[r²SCAN] am-In₂O₃, O atom (bonded to 3 In; 3.01 Å from the defect) at an O vacancy (charge +2; the missing O was bonded to 3 In; nearest metals In at 2.2 Å, In at 2.4 Å, In at 2.6 Å, In at 3.0 Å and In at 3.4 Å) (remark: such values missed their lab check; a learned potential made the glass): C_Q(¹⁷O) = 5.18 MHz, asymmetry parameter η of the electric field gradient tensor = 0.52
[r2SCAN molecular dynamics] initially bare Mo(110), then modified (added F: 4.8 per nm²), recoil ejection of MoF from the surface, kick along the outward normal to the group MoF as a whole with ligands that it shared with its neighbours, which has 10 Mo-Mo, 1 Mo-F and 2 F-Mo bonds to the surface and whose Mo lies 1.37 Å below the highest atom, 0.84 nm² cell at 0 K, one trajectory after a recoil of 9.81 eV: magnetic moment enclosed by the atom-centred spheres of the MoF at a simulation time of 145.31 fs = 3.84 Bohr magnetons, magnetic moment enclosed by the atom-centred spheres of the MoF at a simulation time of 187.81 fs = 3.87 Bohr magnetons, magnetic moment enclosed by the atom-centred spheres of the MoF at a simulation time of 253.19 fs = 4.02 Bohr magnetons
[HSE] zinc-blende GaAs, palladium on the gallium site (PdGa), ground-state structure at each charge state q (remark: the spin is unsure): (0/−) level relative to the valence band maximum = 0.61 eV, shift per unit pressure of the (0/-1) defect level measured from the valence band edge, ET − EV = -1 meV/GPa, d(EC − ET)/dp, 0/-1 level = 118 meV/GPa
[r²SCAN] Ir (Fm-3m), (110) surface plane, slab thickness 16.3 Å, relaxed 1×1 surface cell, interlayer spacing at the cut 1.36 Å, Ir at a depth of 1.17 Å from the outermost atom (remark: r2SCAN probably overstates the clean faces' magnetism): out-of-plane displacement Δz from the bulk site (positive outward) = 0.05 Å, lateral displacement relative to the bulk-terminated position = 0.00 Å, net Bader charge = 0.02 e, d_min(Ir-Ir) = 2.628 Å
[r2SCAN+rVV10] TiSi₂O₆ in non-crystalline form, one CO2 molecule, at one cell's bottleneck, in a ring of 2 Ti, 4 Si and 6 O atoms, centred 2.3 Å from the nearest atom of the undisturbed glass, closest contact C to O 2.51 Å (remark: a learned potential made the glass; bonds of the glass change; for the intact gas, which may also react with the glass): hopping distance for the barrier crossing = 6.5 Å, max net atomic shift over the hop (glass atoms only) = 0.5 Å, diffusion barrier of that individual hop from its less stable site, with coarser settings = 1.08 eV, ETS − E(deeper site) for that single hop at coarser settings = 1.20 eV
[r²SCAN] CdTe (F-43m), pure shear stress on the (111) plane in the [-1-12] direction (remark: past the first instability in r2SCAN): minimum eigenvalue of the acoustic tensor at 28% shear strain = -0.5 GPa, minimum eigenvalue of the acoustic tensor at 31.5% shear strain = -1.6 GPa, minimum eigenvalue of the acoustic tensor at 35% shear strain = -2.7 GPa
[rev-vdW-DF2 with HSE06 band edges] PbZrO₃ (Pbam), bromine on the oxygen site (BrO), site 4f, 2 × Zr at ⟨d⟩ = 2.05 Å, elemental phases as atomic reservoirs (remark: a lower state may be missing; not converged with the cell's size; not checked against measurements): formation energy for EF in the middle of the band gap = 3.44 eV, stable charge state q at midgap EF = 1 e
[r²SCAN] Ti₂CN (I4₁/amd), gallium on the titanium site (GaTi), alloy with an ordered atomic arrangement: net Bader charge of gallium = 1.59 e, magnetic moment on the Ga atom = 0 Bohr magnetons, V_rel = 0.7 Å3, shortest Ga-C interatomic distance = 2.12 Å, shortest Ga-N interatomic distance = 2.17 Å
[r2SCAN ΔSCF on r2SCAN+rVV10 geometries] (101)-oriented α-cristobalite SiO₂ with a single-silanol surface concentration of 4.9 × 10¹⁴ cm⁻², Hf atom (in C7H14HfN3; bonded to 3 N and 5 C, and to O of the surface) of the adsorbed product of the step O-Hf(C5H5)(NMe2)2* + N2H4 → O-Hf(C5H5)(NMe2)(NHNH2)* + HNMe2 (earlier: HfCp(NMe2)3 binds at O-H and loses NMe2 as HNMe2), surface coverage 0.61 nm⁻² (remark: not checked against measurements; the product may have lower forms; less sure for a transition metal in a compound): Hf 4f7/2 core-level shift relative to Hf bonded to 3 N and 5 C in gas-phase HfCp(NMe2)3 = 1.22 eV, initial-state part of the Hf 4f7/2 shift (relative to Hf bonded to 3 N and 5 C in gaseous HfCp(NMe2)3) = 1.58 eV, final-state (screening) part of the Hf 4f7/2 shift (relative to Hf bonded to 3 N and 5 C in gaseous HfCp(NMe2)3) = -0.36 eV
[GGA-PBEsol] layered hexagonal (held flat) GaN with Li on 8.33% of the cation sites and Zr on 16.7% of the cation sites, stress-free, one quasi-random Ga36Zr8Li4N48 cell (remark: not checked against measurements): unit-cell parameter a = 3.407 Å, cell length c = 4.619 Å
[r2SCAN+rVV10] dimerized Si₀.₅Ge₀.₅(100) (2×1) with one H at each end of every dimer, after O adsorption at an areal density of 6.5 atoms per nm², lateral cell area of 1.23 nm² (remark: a rebuilt layer, which a real surface needn't reach; one random arrangement of the alloy): N_broken (back bonds, per cell) = 13
[r2SCAN molecular dynamics] ordered In₀.₅Ga₀.₅As, indium recoil atom, CuAu-ordered zinc-blende lattice, recoiling atom coordinated by 4 As, 144-atom supercell at 0 K, launched roughly 3° away from [111] (2° from the nearest bonded neighbour), 0.1 Å impact parameter on the As atom 2.6 Å ahead, one trajectory, recoil energy 10.9 eV: time of maximum potential energy = 242.1 fs, PKA displacement at the potential energy maximum = 1.66 Å, minimum As–As distance reached in the cell = 2.29 Å, As–Ga distance of closest approach in the simulation cell = 2.33 Å, As–In distance of closest approach in the simulation cell = 1.92 Å, minimum Ga–Ga distance reached in the cell = 3.63 Å
[r2SCAN+rVV10] bare rhodium (111) substrate, band of the rock of CH3 bonded to Si (mixed with the antisymmetric Si-C stretch of CH3 bonded to Si; the lower in wavenumber of 2 such; 3 modes per cell) at the reacting site after the step SiMe3(NMe2) → SiMe3* + NMe2*, lateral cell size 1.0 nm² (remark: such values missed their lab check in r2SCAN+rVV10; the product may have lower forms): lower end of the band's harmonic frequency range = 661 1/cm, harmonic wave number of the uppermost mode in the band = 723 1/cm
[r²SCAN] TiTaN₂ (I4₁/amd), V_N–O complex, O adjacent to 3 Ta, 3 Ti, 2 N (remark: the real crystal is probably full of vacancies, unlike this ideal one): net Bader charge of oxygen = -1.44 e, QTAIM atomic basin volume of O = 11.1 Å3
[r2SCAN+rVV10] SnO (P4/nmm), (001) surface plane, litharge structure, 19.1 Å slab, relaxed in the 1×1 cell, cut between atomic planes 2.48 Å apart, with Sn outermost on both sides, for the outermost Sn atom: out-of-plane displacement Δz from the bulk site (positive outward) = 0.02 Å, lateral displacement relative to the bulk-terminated position = 0.00 Å, net Bader charge = 1.34 e, shortest Sn-O interatomic distance = 2.225 Å
[rev-vdW-DF2 with HSE06 band edges] Al2SbAs (P-4m2), interstitial B, an ordered alloy, with the pure elements as reservoirs (remark: a lower state may be missing; not checked against measurements): formation energy for EF in the middle of the band gap = 3.44 eV, stable charge state q at midgap EF = 1 e